Simulation summary

At the r²SCAN+rVV10 level, the reaction Ta(NMe2)5 → Ta(NMe2)4* + NMe2* (Ta(NMe2)5 = pentakis(dimethylamido)tantalum) on bare W(110) (1.13 nm² cell) shows a Ta-N distance at the transition state (a bond that the reaction breaks) of 2.60 Å, a lower bound on the transition state's imaginary frequency of 49 cm-1 and a zero-point correction to the transition-state energy (relative to the separated reactants) of -0.01 eV.